DFT results

formula & symmetry & case & functional & remark & result \\
\hline
interstitial Zr in amorphous Ru$_{50}$Ta$_{50}$ & - & seeded in the largest open-volume sites and relaxed, site-averaged & r²SCAN & a learned potential made the glass & Bader charge of Zr at its equilibrium site 1.32 e; Bader volume of Zr at its equilibrium site 13.4 Å³; local magnetic moment of Zr in the relaxed position 0.0 μB; nearest-neighbor distance of Zr in the relaxed structure 2.57 Å \\
rock salt AlN with Lu on 25% of the cation sites & - & stress-free, one quasi-random Al36Lu12N48 cell & LDA & not checked against measurements & a-axis lattice constant 4.224 Å \\
pristine Mo(110) & - & reaction Ta(NMe2)5 → TaC8H23N4* + C2H6N* + H* (in which further bonds part too; Ta(NMe2)5 = pentakis(dimethylamido)tantalum), 1.12 nm² supercell & r2SCAN+rVV10 & not checked against measurements; other bonds change too & ΔE, separated reactants → adsorbed products, annealed surface -4.78 eV \\
graphite(0001) & - & one impact of a neutral 30 eV Ar atom, incident along the normal, aimed at a point 0.1 Å from the middle of the widest gap between the top atoms, on a line that passes 1.32 Å from C at the top and 1.36 Å from C at the top, slab at 0 K & r2SCAN molecular dynamics & not checked against measurements; one trajectory, not a mean & Ar kinetic energy after reflection 3.18 eV; energy ratio E$_1$/E$_0$ of the scattered Ar projectile 10.6 %; angle of reflection θ$_r$ of Ar relative to the normal 3 deg; scattering angle of reflected Ar relative to the incident direction 177 deg \\
Ti-doped polar orthorhombic Hf$_{0.5}$Zr$_{0.5}$O$_2$ (Pca2₁) with Ti on 6.25% of cation sites & - & film orientation (001), +3% biaxial strain, Hf$_{15}$Zr$_{15}$Ti$_2$O$_{64}$ simulation cell, one quasi-random structure & LDA & not checked against measurements & calculated energy gap (counting any defect levels) 3.1 eV \\
atomic oxygen adsorbed on Si-terminated TaSi$_2$(10$\bar{1}$2) & - & - & rev-vdW-DF2 & the surface itself rearranges & net adsorbate charge (Bader partitioning of the electron density) -1.42 e; change in work function due to adsorption of one adsorbate per 1.53 nm² -0.03 eV; highest harmonic wavenumber of the adsorbate 519 1/cm \\
wurtzite zinc oxide & P6$_3$mc & complex of N substituting for O and Sn substituting for Zn (NO–SnZn), charge +1, atom: N with 3 Zn at 1.96 to 1.97 Å and 1 Sn at 1.97 Å, part of the defect & r2SCAN ΔSCF & such values missed their lab check & N 1s core-level shift with respect to N_O in the -1 charge state 2.02 eV; N 1s BE shift due to initial-state effects, relative to the N-on-O defect at q = -1 1.95 eV; N 1s XPS shift due to final-state effects (referenced to nitrogen substituting for oxygen in the -1 charge state) 0.07 eV \\
reaction Rh(acac)(cod)* → Rh(cyclo[CCH2CH2CHCHCH2CH2CH])(acac)* + H* on Rh(211) & - & acac: acetylacetonate, cod: 1,5-cyclooctadiene & optB88-vdW//rev-vdW-DF2 & the same calculation in rev-vdW-DF2 missed its lab check & activation barrier relative to the adsorbed reactant 0.25 eV; E$_{TS}$ − E(gas-phase reactant) -2.77 eV \\
low-density non-crystalline InGaZnO$_4$ (mass density 5.53 g/cm³) & - & Zn atom (bonded to 4 O; 3.60 Å from the defect) at an O vacancy (charge +2; the missing O was bonded to 3 In and 1 Ga; nearest metals Ga at 2.1 Å, In at 2.4 Å, In at 2.4 Å, In at 2.6 Å and In at 3.1 Å) & HSE06 on r2SCAN geometries & such values missed their lab check; a learned potential made the glass & C_Q(⁶⁷Zn) 13.8 MHz \\
diamond-cubic Ge & Fd-3m & N on Ge's site next to P on Ge's site, in its lowest form at each charge & HSE06 & - & lowest eigenvalue of the elastic dipole tensor in charge state 0 (positive for lattice expansion) -18.4 eV; intermediate eigenvalue of the elastic dipole tensor in charge state 0 (positive for lattice expansion) -18.4 eV; largest eigenvalue of the defect force-dipole tensor at charge 0 (positive when the defect expands the lattice) 4.7 eV \\
interstitial H in amorphous In-Zn oxide (In:Zn = 1:3) & - & 153-atom sample no. 7 & r2SCAN + transition-state theory & a learned potential made the glass; the activation energy is too high, to judge by measurements & activation energy for defect diffusion (charge +1, 100–400 °C) 1.27 eV; log10 of the Arrhenius prefactor of the diffusivity in cm²/s for charge +1 between 100 and 400 °C -0.5 \\
the reactant complex of the gas-phase oxidative addition NbCp(CO)3 + Si2H6 → Nb(SiH3)2Cp(CO)3 & - & singlet & ωB97X-D3(BJ) & - & bond length d_Si–Si of the cleaving bond 2.35 Å; Mayer bond order of the Si-Si bond cleaved in the reaction 0.92; r(Nb–Si) for the shorter of the bonds formed in the reaction 2.68 Å; Mayer bond order of the shorter Nb-Si bond formed in the reaction 0.59; niobium–silicon distance of the longer bond formed during the reaction 4.07 Å; Mayer bond order of the longer Nb-Si bond formed in the reaction 0.00 \\